First-principles data

With HSE06, we obtain for a N–Mg defect pair (N_O–Mg_Si) in alpha-quartz SiO2 (charge -1, spin 1, about C1 symmetry, nucleus: N with 1 Si at 1.76 Å and 1 Mg at 2.12 Å, part of the defect and with the most spin) a net p spin on the atom (in its PAW sphere) of 1.158 electrons.

Calculations on an In atom (bonded to 6 O; to 5 O without the defect; 3.26 Å from the defect) at interstitial H (charge -1; as a hydroxyl; nearest metals Zn at 2.4 Å, Ga at 2.5 Å, In at 2.6 Å, In at 2.7 Å and Zn at 3.0 Å) in amorphous InGaZnO4 (cooled at 3 K/ps) with r2SCAN (remark: such values missed their lab check, which had only other elements; a learned potential made the glass; it may ionize in a larger cell; metals trap two of the electrons, and in HSE06 such forms are almost never as stable as charge +1; includes a lasting rearrangement of the glass; the sign means little, as η is near 1) yield a quadrupole coupling C_Q of ¹¹⁵In of 121 MHz and a field-gradient asymmetry η of 0.94.